Calculated properties

With r2SCAN, we obtain for orthorhombic Sc$_3$Ni$_4$Ge$_4$ (space group Immm) a volume of 14.9 Å³ per atom. Calculations on SnB2O3F2 (space group P31m) with r2SCAN yield a density of 4.46 g/cm³, an energy above competing phases of -22 meV/atom and a cohesive energy of 5.76 eV/atom. Calculations on orthorhombic Tb$_3$GaS$_2$ (space group Immm) with HSE06 yield a density of 7.42 g/cm³ and an energy above competing phases of 12 meV/atom. Calculations on tetragonal BiIn$_3$Se$_2$ (space group I4/mmm) with r2SCAN+rVV10 yield a magnetic moment of 0.00 μB per atom. With r2SCAN, we obtain for monoclinic ZrCu (space group Cm) a density of 7.40 g/cm³, an energy above competing phases of 21 meV/atom, a cohesive energy of 4.93 eV/atom and a states at Fermi level of 0.87 per eV per atom. When ZrCu (amorphous, metallic glass) is measured, the density is 7.33 g/cm³. With r2SCAN, we obtain for tetragonal MnFe$_7$ (space group I4/mmm) an energy of the cheapest swap of two unlike atoms of -0.28 eV. With r2SCAN, we obtain for monoclinic Ba$_2$Ca(BO$_3$)$_2$(001) (space group C2/m) an ionization energy of 4.17 eV. Calculations on triclinic Rb$_2$AgAsS$_4$ (space group P$\bar{1}$) with r2SCAN yield a calculated band gap of 1.89 eV. With r2SCAN, we obtain for monoclinic La$_4$ZrN$_4$ (space group C2/m) (rich: N) a surface energy of the lowest termination of the easiest face at the N-rich limit of 0.57 J/m² and a work function of the lowest termination of the easiest face at the N-rich limit of 2.49 eV. Calculations on rhombohedral ZnAlAsS (space group R3m) with r2SCAN+rVV10, without spin-orbit coupling, over all directions yield an electron effective mass of 0.21 electron masses. With HSE06, we obtain for monoclinic TaNbO$_4$ (space group C2/m) a calculated least direct gap of 1.15 eV. With r2SCAN, we obtain for monoclinic Cu$_2$SnSe$_2$S (space group Cc) a volume of 22.1 Å³ per atom.